First-principles data

r²SCAN gives the (Si_C–B_C) defect complex in 4H-carborundum (4H, q = +1, C site (4 × Si at 1.89 Å)) (remark: such values missed their lab check; the frozen core may make Si's shifts 10 to 20% too large) a ΔEB(Si 2p) w.r.t. perfect bulk (initial-state approx., 1 atom, 1.3 Å from defect center) of -1.03 eV, a ΔEB(Si 2p) w.r.t. perfect bulk (initial-state approx., 1 atom, 1.6 Å from defect center) of 0.32 eV, a ΔEB(Si 2p) w.r.t. perfect bulk (initial-state approx., 1 atom, 2.4 Å from defect center) of -0.13 eV, a ΔEB(Si 2p) w.r.t. perfect bulk (initial-state approx., 1 atom, 2.5 Å from defect center) of -0.10 eV, a ΔEB(Si 2p) w.r.t. perfect bulk (initial-state approx., 1 atom, 2.6 Å from defect center) of -0.13 eV and a ΔEB(Si 2p) w.r.t. perfect bulk (initial-state approx., 1 atom, 2.7 Å from defect center) of -0.06 eV.
r²SCAN predicts that In on Si's site next to interstitial Ni in diamond cubic Si (space group Fd-3m) (charge -1) (remark: such values missed their lab check; one k-point can split like atoms by about 0.3 eV; the frozen core may make Si's shifts 10 to 20% too large) has an initial-state Si 2p core-level binding-energy shift relative to the perfect crystal, averaged over 3 atoms 2.5 Å from the defect center of -0.75 eV, an initial-state Si 2p core-level binding-energy shift relative to the perfect crystal, averaged over 3 atoms 2.8 Å from the defect center of -0.27 eV, an initial-state Si 2p core-level binding-energy shift relative to the perfect crystal, averaged over 3 atoms 3.2 Å from the defect center of -0.18 eV, a ΔEB(Si 2p) w.r.t. perfect bulk (initial-state approx., 1 atom, 4.1 Å from defect center) of -0.69 eV, an initial-state Si 2p core-level binding-energy shift relative to the perfect crystal, averaged over 4 atoms 4.2 Å from the defect center of -0.33 eV and an initial-state Si 2p core-level binding-energy shift relative to the perfect crystal, averaged over 3 atoms 5.2 Å from the defect center of -0.20 eV.